| Compound | Case | Functional | Remark | Result |
|---|---|---|---|---|
| solid Ru(C20H28) (C20H28 has SMILES CC(C)(C)C([c-]1cccc1)C([c-]1cccc1)C(C)(C)C) | molecular crystal, space group P21212, 2 formula units per primitive cell, an ordered model of a disordered crystal | r²SCAN-D4//rev-vdW-DF2 | the same calculation in rev-vdW-DF2 missed its lab check on differences between like compounds | vibrationless sublimation energy Δ_subE at 0 K 107.0 kJ/mol; molar enthalpy of sublimation at T = 298 K 102.7 kJ/mol; ΔE_disp (D4 part of the static sublimation energy) 75.3 kJ/mol |
| solid Hf(C5H9N2)4 (C5H9N2 has SMILES CC(=N)C=C(C)[NH-]) | molecular crystal, space group P21/c, 8 formula units per primitive cell, hypothetical packing copied from the Zr analogue | r²SCAN+rVV10//rev-vdW-DF2 | the same calculation in rev-vdW-DF2 missed its lab check on differences between like compounds | vibrationless sublimation energy Δ_subE at 0 K 179.9 kJ/mol; molar enthalpy of sublimation at T = 298 K, taken as the electronic sublimation energy minus 2RT 174.9 kJ/mol |
| sublimation Bi2(Et)4(s) → Bi2(Et)4(g) | molecular solid crystallizing in P21/c, primitive cell containing 2 formula units | r²SCAN-D4//rev-vdW-DF2 | the same calculation in rev-vdW-DF2 missed its lab check on differences between like compounds | vibrationless sublimation energy Δ_subE at 0 K 94.6 kJ/mol; molar enthalpy of sublimation at T = 298 K 90.9 kJ/mol; ΔE_disp (D4 part of the static sublimation energy) 60.8 kJ/mol |
| solid Fe(C17H29)(C17H23) (C17H29 has SMILES CC(C)(C)c1cc(C(C)(C)C)[c-](C(C)(C)C)c1, C17H23 has SMILES CC(C)(C)c1c[c-](C(C)(C)C)c2ccccc12) | molecular solid crystallizing in P21/c, primitive cell containing 4 formula units | r²SCAN-D4//rev-vdW-DF2 | the same calculation in rev-vdW-DF2 missed its lab check on differences between like compounds | vibrationless sublimation energy Δ_subE at 0 K 126.2 kJ/mol; molar enthalpy of sublimation at T = 298 K, taken as the electronic sublimation energy minus 2RT 121.2 kJ/mol; ΔE_disp (D4 part of the static sublimation energy) 97.0 kJ/mol |
| solid Fe(C5Me5)(C11H11) (C11H11 has SMILES Cc1ccc(C)[c-]2cccc12) | molecular solid crystallizing in P21/c, primitive cell containing 4 formula units | r²SCAN+rVV10//rev-vdW-DF2 | the same calculation in rev-vdW-DF2 missed its lab check on differences between like compounds | vibrationless sublimation energy Δ_subE at 0 K 127.9 kJ/mol; molar enthalpy of sublimation at T = 298 K, taken as the electronic sublimation energy minus 2RT 123.0 kJ/mol |
| Fe₂(CO)₆(Se₂)(cr) | molecular solid crystallizing in P1̄, primitive cell containing 2 formula units | r²SCAN-D4//rev-vdW-DF2 | the same calculation in rev-vdW-DF2 missed its lab check on differences between like compounds | vibrationless sublimation energy Δ_subE at 0 K 91.1 kJ/mol; molar enthalpy of sublimation at T = 298 K 86.4 kJ/mol; ΔE_disp (D4 part of the static sublimation energy) 57.6 kJ/mol |
| sublimation Zn4(C5H9O)4(Et)4(s) → Zn4(C5H9O)4(Et)4(g) (C5H9O has SMILES [O-]CC1CCC1) | molecular solid crystallizing in I41/a, primitive cell containing 2 formula units | PBE0-D4//rev-vdW-DF2 | the same calculation in rev-vdW-DF2 missed its lab check on differences between like compounds | vibrationless sublimation energy Δ_subE at 0 K 163.1 kJ/mol; molar enthalpy of sublimation at T = 298 K 159.6 kJ/mol; ΔE_disp (D4 part of the static sublimation energy) 199.0 kJ/mol |
| solid Ta(iPr-amd)(C5Me5)(NtBu) | molecular crystal, space group P212121, 4 formula units per primitive cell | rev-vdW-DF2 | this method missed its lab check on differences between like compounds; this functional's sublimation energies depend on the pseudopotentials | vibrationless sublimation energy Δ_subE at 0 K 132.8 kJ/mol; molar enthalpy of sublimation at T = 298 K, taken as the electronic sublimation energy minus 2RT 127.9 kJ/mol; cohesive energy of the crystal relative to unrelaxed molecules 136.8 kJ/mol; negative of the monomer deformation energy in the crystal (−E_def) -3.9 kJ/mol |